Calculated properties

DFT-r2SCAN predicts that Cu2CrOsO6 (space group R3) has a D_calc of 7.70 g/cc, a cohesive energy of the solid of 4.84 eV/atom and a DOS at E_F of 0.226 per eV per atom.
DFT-r2SCAN predicts that tetragonal GeIrYb (space group P4/nmm) has a formation energy per atom of -0.81 eV/atom.
r2SCAN linear response, mean field gives cubic BaO3Re (space group Pm-3m) a mean-field Néel temperature T_N from linear-response theory of 1459 K.
DFT-PBE predicts that HfZnGa3 (space group P4/mmm) has a bulk elastic modulus of 88 GPa.